Computed values

Calculations on Y4Ru3Ni [I4/mmm] with DFT (r2SCAN) yield a lattice constant a of 4.793 Å, a lattice constant c of 13.53 Å, a density of 7.667 g/cm³, a mean distance to the nearest neighbour of 2.930 Å and a shortest distance between two atoms of 2.927 Å.
With DFT (r2SCAN), we obtain for hexagonal Y3NiLiCuAl3 [P-62c] (remark: doubtful: it includes the strain energy of another functional's geometry) an energy of mixing from Y3NiCu2Al3 and Y3NiLi2Al3 in the P-62m structure of 9.259 meV/atom.
Calculations on trigonal Tl3In5Te4 [P3m1] with PET-OMAD-S (machine-learned potential) yield a volume of 31.1 Å³ per atom.
With BEEF-vdW, we obtain for L12 VNi3 [Pm-3m] a magnetic moment of 0.28 μB per atom.
With DFT (PBEsol), we obtain for cubic YScIr6B [F-43m] a formation energy of -0.68 eV per atom.
With DFT (PBEsol), we obtain for monoclinic ordered HgS0.25Te0.75 [Cm] a volume of 32.2 Å³ per atom.
Calculations on Ba4Pt4In2SnPbGe8 [I4mm] with DFT (r2SCAN) yield a formation energy of -0.65 eV per atom.
Calculations on rhombohedral YBr3 [R-3] with HISS yield an electron effective mass of 1.42 electron masses.
With DFT (PBEsol), we obtain for the (101) tetragonal Hf5N4 surface [I4/m] (11.5 Å thick layer) a work function of 3.35 eV.
Calculations on monoclinic Ag7Au2 [C2/m] with DFT (r2SCAN) yield a density of 12.23 g/cm³, a mean distance to the nearest neighbour of 2.890 Å, a lattice constant a of 9.622 Å, a lattice constant b of 2.912 Å, a lattice constant c of 11.96 Å and a β of the conventional cell of 111.4 °.
Calculations on Ce4Rh12Si [Im-3m] with DFT (LDA) yield a density of states within about 0.4 eV of the Fermi level of 0.988 states/eV per atom.
Calculations on monoclinic In2Ga2NSb3 [C2] with DFT (r2SCAN) yield a calculated gap between filled and empty levels of 0.000 eV.
Calculations on the (001) surface of CsTl2NbTe4 [I-42m] (9.0 Å film) with hybrid DFT (HSE06) yield a mean distance to the nearest neighbour of 2.951 Å, a distance between the film's outermost nuclei of 7.347 Å and a shortest distance between two atoms of 2.595 Å.
Calculations on a sheet of CaTlI3 [P21/m] (4 layers) with vdW-DF-cx yield a calculated smallest direct gap of 3.192 eV.
With hybrid DFT (HSE06), we obtain for a neutral vacancy on the Fe sublattice (V_{Fe}) (site 2 of 3) in orthorhombic Fe5NiB6 [Amm2] (36-atom simulation cell) a density of states within about 0.4 eV of the Fermi level of 0.245 states/eV per atom, a spin polarisation near the Fermi level of -26.84 %, a net spin moment of the cell of 28.65 μB and a largest spin moment on one atom of 2.398 μB.
Calculations on a neutral Sc-on-Te antisite (next to 3 Cu and 2 Sc) in CsSc3Cu2Te6 [C2/m] (36-atom cell, from the pure elements) with MACE-MPA-0 (machine-learned potential) yield a formation energy of 3.06 eV.